Simulation summary

reaction Ru(cymene)(tmm)(g) + 9 H2(g) + 3 NH3(g) → Ru(s) + 3 HCN(g) + 11 CH4(g), cymene: p-cymene, tmm: trimethylenemethane
functional: ωB97M-V with measured sublimation enthalpies
remark: this method missed its lab check
ΔrH(298 K): -5.26 eV